Simulation summary

formula; system; method; C···C distance in the TS, breaking bond [angstrom]; magnitude of the TS imaginary frequency with the slab atoms held fixed [cm-1]; ZPE(TS) − ZPE(reactant state) [eV]
the reaction chain-C6* → CCCC* + C2* on Al/Sc-terminated Al3Sc(111); chain-C6: a chain of bare carbon atoms; rev-vdW-DF2; 2.04; 298; -0.06